{"compound": "trigonal ordered CuCl0.5Br0.5", "space_group": "P3m1, no. 156", "system": "-0.8% biaxial strain in the (0001) plane", "method": "PET-MAD-S 1.6 (machine-learned potential)", "average volume per atom [Å³ per atom]": 20.6}
{"compound": "MnAuNiIn", "space_group": "F-43m", "system": "+2.25% shear strain between [110] and [001]", "method": "PBEsol", "total magnetic moment per atom [μ_B/atom]": 1.00}
{"compound": "TiSi2C3", "space_group": "I-4m2", "system": "+2% biaxial strain in the (001) plane, other dimensions held", "method": "LDA", "ΔE vs. the undeformed cell [meV/atom]": 11.79, "mean in-plane normal stress in the tension-positive convention [GPa]": 8.800}
{"compound": "ZrSiC2", "space_group": "P63mc", "method": "PBEsol", "compression modulus [GPa]": 166}
{"compound": "rhombohedral B2Ba2HgO6", "space_group": "R-3m, no. 166", "method": "PBE", "calculated direct band gap [eV]": 1.555}
{"compound": "trigonal C2SiTi", "space_group": "P3m1, no. 156", "method": "GW (G0W0 from PBE)", "calculated band gap E_g [eV]": 1.62}
{"compound": "orthorhombic CoIrRuTa", "space_group": "Pmmm, no. 47", "system": "-0.5% biaxial strain in the (100) plane", "method": "PET-OMat-S (machine-learned potential)", "average volume per atom [Å³ per atom]": 14.0}
{"compound": "PdNiSi2", "space_group": "P21/m", "method": "PET-OMat-S (machine-learned potential)", "G_H [GPa]": 56.21, "Young's modulus (Voigt–Reuss–Hill average) [GPa]": 149.9}
{"compound": "monoclinic As2NbP2Ta", "space_group": "Cm, no. 8", "system": "+3% uniaxial strain along [001]", "method": "PBEsol", "average volume per atom [Å³ per atom]": 16.9}
{"compound": "monoclinic GeN8Si2Zr3", "space_group": "Pm, no. 6", "method": "PET-OMAD-S (machine-learned potential)", "G_H [GPa]": 35.11, "Young's modulus (Voigt–Reuss–Hill average) [GPa]": 94.66, "ν (Hill average)": 0.348, "longitudinal sound speed in the polycrystalline material [km/s]": 5.773, "transverse acoustic velocity v_T in polycrystalline form [km/s]": 2.786, "elastic Debye temperature θ_D [K]": 391.6}
{"compound": "IrNiO4", "space_group": "Cmmm", "method": "r2SCAN", "maximum site-projected spin moment [μ_B]": 1.510}
{"compound": "hexagonal STeW", "space_group": "P-6m2, no. 187", "method": "rev-vdW-DF2", "remark": "doubtful", "lattice constant c [angstrom]": 13.30}
{"compound": "hexagonal AlInO3", "space_group": "P63/mmc, no. 194", "method": "PBE", "lowest q = 0 optical phonon frequency ν_opt (minus sign if imaginary) [cm-1]": 90.58}
{"compound": "monoclinic O5TaV", "space_group": "Pm, no. 6", "system": "at 4.5 GPa", "method": "r2SCAN", "cell parameter a [angstrom]": 3.731, "lattice parameter b [angstrom]": 3.586, "lattice constant c [angstrom]": 6.270, "density ρ [g/cm³]": 6.265, "mean NN distance [angstrom]": 1.807, "ΔV/V_0 [%]": -4.598}
{"compound": "tetragonal silicon(IV) sulfide", "method": "GW (G0W0 from PBE)", "calculated band gap E_g [eV]": 4.11}
{"compound": "rhombohedral Ga4InP2Sb3", "space_group": "R3m, no. 160", "method": "PBEsol", "electronic density of states near the Fermi level (within about 0.2 eV) [states/eV per atom]": 0.034}
{"compound": "hexagonal GaTe (gallium monotelluride)", "space_group": "P63/mmc, no. 194", "system": "on the lattice of GaSe", "method": "r2SCAN+rVV10", "electronic density of states near the Fermi level (within about 0.2 eV) [states/eV per atom]": 0.026}
{"compound": "BaNiSnTe4", "space_group": "I-4", "method": "PET-OMat-S (machine-learned potential)", "lowest q = 0 optical phonon frequency ν_opt (minus sign if imaginary) [cm-1]": -25.52}
{"compound": "Pb2ZnSeTe2", "space_group": "P3m1", "system": "at 3 GPa", "method": "PBE", "average volume per atom [Å³ per atom]": 28.5}
{"compound": "tetragonal Ga2NP", "space_group": "P-4m2, no. 115", "system": "at 2 GPa", "method": "PBE", "lowest q = 0 optical phonon frequency ν_opt (minus sign if imaginary) [cm-1]": 126.8}
{"compound": "rhombohedral ordered In0.8Ga0.2Bi", "space_group": "R3m, no. 160", "method": "PBE+D4", "remark": "doubtful", "electronic density of states near the Fermi level (within about 0.2 eV) [states/eV per atom]": 0.135}
{"compound": "cubic LiPt2Zr", "space_group": "Fm-3m, no. 225", "system": "at 4 GPa", "method": "PBEsol", "lowest q = 0 optical phonon frequency ν_opt (minus sign if imaginary) [cm-1]": 101.3}
{"compound": "trigonal AsBi5Se4Te5", "space_group": "P3m1, no. 156", "method": "GFN1-xTB (tight binding)", "average volume per atom [Å³ per atom]": 27.3}
{"compound": "L12 ScGa3", "space_group": "Pm-3m", "method": "AM05", "ν (Hill average)": 0.263, "longitudinal sound speed in the polycrystalline material [km/s]": 4.789, "transverse acoustic velocity v_T in polycrystalline form [km/s]": 2.716, "elastic Debye temperature θ_D [K]": 352.6}
{"compound": "tetragonal IPbScSe2", "space_group": "I-4m2, no. 119", "method": "MACE-MPA-0 (machine-learned potential)", "single-crystal elastic constant C44 [GPa]": 9.26}
{"compound": "monoclinic As4Nb2P3SbTa2", "space_group": "Cm, no. 8", "system": "-1.5% biaxial strain in the (010) plane", "method": "SevenNet-l3i5 (machine-learned potential)", "average volume per atom [Å³ per atom]": 17.8}
{"compound": "trigonal TiO2 (titanium(IV) oxide)", "space_group": "P3121, no. 152", "method": "r2SCAN+D3(BJ)-ATM", "relative permittivity ε_r (electronic contribution, averaged over directions)": 3.380, "static refractive index n(0) averaged over directions": 1.839, "optical anisotropy Δn (n_e − n_o)": 0.033, "measured": "TiO2 (phase not stated): refractive index 2.9 (at 488 nm, 298 K); TiO2 (rutile, P42/mnm): electronic permittivity 7.3 (square of refractive index), size of the birefringence 0.287 (at 589 nm)"}
{"compound": "α-trisilicon tetranitride", "system": "-0.5% biaxial strain in the (0001) plane", "method": "GFN1-xTB (tight binding)", "electron band mass [m_0]": 0.91, "measured": "Si3N4 (amorphous): electron mass 0.5 m_e (film, approximate value)"}
{"compound": "WPI", "system": "sheet", "method": "PET-OMat-S (machine-learned potential)", "lowest q = 0 optical phonon frequency ν_opt (minus sign if imaginary) [cm-1]": 116.0}
{"compound": "trigonal ordered Ge0.25Si0.75", "space_group": "P3m1, no. 156", "system": "-1% biaxial strain in the (10-10) plane", "method": "LDA", "ΔE vs. the undeformed cell [meV/atom]": 2.729, "mean in-plane normal stress in the tension-positive convention [GPa]": -2.216}
{"compound": "TiCr3Al2C2", "space_group": "P3m1", "system": "+2.25% shear strain between [1-100] and [11-20]", "method": "PET-OMAD-S (machine-learned potential)", "ΔE vs. the undeformed cell [meV/atom]": 1.882, "shear stress [GPa]": 2.396}
{"compound": "rhombohedral CuK5Sb2", "space_group": "R-3m, no. 166", "system": "+2.4% biaxial strain in the (0001) plane", "method": "LDA", "average volume per atom [Å³ per atom]": 34.2}